crystal & system & method & nearest Cu neighbor distance of the Sn solute [angstrom] & nearest Al neighbor distance of the Sn solute [angstrom] & V$_{Vor}$(Sn solute) [Å³] \\
\hline
Sn on the Al site at the (112)[1$\bar{1}$0] symmetric tilt grain boundary in θ-CuAl$_{2}$ & most energetically favourable site, 1 impurity atom per 0.83 nm² & DFT-r2SCAN & 2.56 & 2.74 & 19.2 \\